First-principles data

According to PBEsol on HSE06 geometries, Si_Zn–Ag_Zn in wurtzite zinc monoxide (P63mc, hexagonal) (charge +2, spin 1/2, about C1 symmetry, nucleus: Zn with 4 O at 1.96 to 1.98 Å, 3.1 Å from the atom with the most spin) (remark: the isotropic part lacks core polarization) has an isotropic part of the zinc-67 hyperfine coupling of -5.18 MHz and a b(⁶⁷Zn) (hyperfine convention A∥ = a + 2b) of -1.98 MHz.

According to r²SCAN on HSE06 geometries, Zn_Al–C_Al in alpha-aluminum(III) oxide (charge +1, spin 1/2, about C1 symmetry, nucleus: Zn with 5 O at 1.93 to 2.14 Å, part of the defect, 1.94 Å from the atom with the most spin) (remark: the isotropic part lacks core polarization) has an isotropic part of the zinc-67 hyperfine coupling of -23.9 MHz and a b(⁶⁷Zn) (hyperfine convention A∥ = a + 2b) of 6.13 MHz.